DFT results

| formula | case | theory | maximum Cl-Hf-P angle [deg] |
|---|---|---|---|
| gaseous HfCl4(PH3) | name: tetrachloro(phosphine)hafnium | ωB97X-D3(BJ) | 179 |